DFT results

ωB97M-V/SMD//B3LYP-D4 run on transition state 2 of the aqueous-phase Si(OSiH3)3-OSiH3 + HF reaction (Si–O scission, cluster model of SiO2), 3 further explicit waters, etchant at 1 mol/L, associative path; at this point: H transfer finished: Si-O Wiberg bond order (bond to the leaving group) = 0.43, intrinsic atomic orbital charge on the central Si = 1.90 e, intrinsic atomic orbital charge on the leaving O = -0.92 e
ωB97M-V/SMD//B3LYP-D4 run on the first transition state in the aqueous cleavage of the Si-O bond of Si(CH3)(OH)2-OSiH3 (a cluster model of a low-k organosilicate) by HF with H3PO4, 3 further explicit waters, etchant at 1 mol/L, its parts already together, associative path; at this point: Si-F forms and H transfer finished: Si-O Wiberg bond order (bond to the leaving group) = 0.64, intrinsic atomic orbital charge on the central Si = 1.81 e, intrinsic atomic orbital charge on the leaving O = -1.03 e, Si-F Wiberg bond order (forming bond) = 0.22